Within PBEsol, hydrogen interstitial at an edge dislocation with Burgers vector b = 1/2⟨110⟩ in copper [#225] (b = 1/2⟨110⟩, line direction ⟨112⟩, slip plane (111), defect spacing of 8.7 Å along the line) is found to have a distance from H to its nearest atom (at the core) of 1.78 Å, a Löwdin charge of H (at the core) of -0.35 e, a distance of its best site from the core's centre of 5.8 Å and an excess Voronoi volume of its best site in the clean core of 4.5 %.
Within r2SCAN, interstitial hydrogen at the basal 30° Shockley partial with an silicon core in silicon carbide [#186] (4H polytype, Burgers vector 1/3⟨1-100⟩, line along ⟨11-20⟩, glide plane (0001), core structure: glide set, with its core atoms paired along the line, one defect per 12.3 Å of line) is found to have a distance from H to its nearest atom (in the bulk, charge +1) of 1.11 Å and a Löwdin charge of H (in the bulk, charge +1) of 0.27 e.
Within PBEsol, H in an interstitial site at an edge ⟨a⟩ dislocation on the basal plane of ruthenium [#194] (b = 1/3⟨11-20⟩, ξ ∥ ⟨1-100⟩, gliding on (0001), periodic images of the defect 9.3 Å apart along the line) is found to have a distance from H to its nearest atom (at the core) of 1.88 Å, a Löwdin charge of H (at the core) of -0.14 e, a distance of its best site from the core's centre of 2.0 Å and an excess Voronoi volume of its best site in the clean core of 5.3 %.
Within PBEsol, H_i at the 71° mixed 1/2⟨111⟩ dislocation in tungsten [#229] (b = 1/2⟨111⟩, line direction ⟨111⟩, slip plane (110), defect spacing of 8.2 Å along the line) is found to have a distance from H to its nearest atom (in the bulk) of 1.83 Å and a Löwdin charge of H (in the bulk) of -0.12 e.
Lomer edge dislocation with an H interstitial in silicon [#227] (Burgers vector 1/2⟨110⟩, line along ⟨110⟩, glide plane (001), core structure: 5/7 ring, one defect per 15.4 Å of line) was studied in r2SCAN (remark: the crystal between the cell's cores is strongly sheared), where its distance from H to its nearest atom (at the core, charge 0) equals 1.71 Å, its Löwdin charge of H (at the core, charge 0) equals -0.08 e, its Hirshfeld moment of H (at the core, charge 0) equals 0.03 μB, its distance of its best site from the core's centre (charge 0) equals 2.6 Å and its excess Voronoi volume of its best site in the clean core (charge 0) equals 9.9 %.
Within PBEsol, H interstitial at the 1/3⟨11-20⟩{1-100} edge dislocation in titanium [#194] (b = 1/3⟨11-20⟩, line direction [0001], slip plane (1-100), one defect per 9.2 Å of dislocation line) is found to have a distance from H to its nearest atom (at the core) of 1.86 Å, a Löwdin charge of H (at the core) of -0.24 e, a distance of its best site from the core's centre of 5.0 Å and an excess Voronoi volume of its best site in the clean core of 4.7 %.